formula	symmetry	functional	remark	result
CuIr<sub>2</sub>Mg<sub>5</sub>	Pbam, No. 55	r²SCAN	-	partial DOS of Ir 5d states at E<sub>F</sub> per eV and Ir atom 0.55; partial DOS of Cu 3d states at E<sub>F</sub> per eV and Cu atom 0.062
Al<sub>2</sub>Ga<sub>3</sub>Mg	Cmmm, No. 65	r²SCAN	metallic, and in good metals electrons carry most of the heat	Pugh's ratio B/G 3.65; v<sub>l</sub> 4.38 km s⁻¹; transverse wave speed c<sub>T</sub> 1.96 km s⁻¹; average sound velocity 2.21 km s⁻¹; Debye temperature (Θ<sub>D</sub>) 255 K; κ<sub>L</sub>,min 0.69 W/m-K